First-principles data

orthorhombic CaThBr6 in Pmma, orthorhombic | rVV10 | volume 29.5 Å³ per atom
monoclinic ordered Cd0.375Hg0.625Te in Cm, monoclinic, neutral H in an interstitial position, 32-atom supercell, referenced to the pure elements | r2SCAN+SOC (remark: doubtful: it includes the strain energy of another functional's geometry) | formation energy 1.43 eV
tetragonal Sc2NiAl8 in P4/mmm, tetragonal, neutral antisite Ni on the Sc sublattice, 44-atom supercell, referenced to the pure elements | GGA-PBEsol | formation energy 1.88 eV
Al4NPAs2 in I-42m | AM05 | volume 18.5 Å³ per atom